Calculated properties

Within r2SCAN+rVV10, amorphous B57Ca18Si16Al9 oxide (remark: a learned potential made the glass) is found to have a harmonic specific heat at 500 K of 1.07 J g⁻¹ K⁻¹ and a harmonic specific heat at 600 K of 1.14 J g⁻¹ K⁻¹.
Within r2SCAN+rVV10, melt-quenched amorphous Te0.43Ge0.4As0.1S0.07 (remark: a learned potential made the glass) is found to have a harmonic specific heat at 100 K of 0.196 J g⁻¹ K⁻¹, a harmonic specific heat at 150 K of 0.228 J g⁻¹ K⁻¹, a harmonic specific heat at 200 K of 0.243 J g⁻¹ K⁻¹, a harmonic specific heat at 250 K of 0.251 J g⁻¹ K⁻¹, a harmonic specific heat at room temperature of 0.255 J g⁻¹ K⁻¹ and a harmonic specific heat at 400 K of 0.260 J g⁻¹ K⁻¹.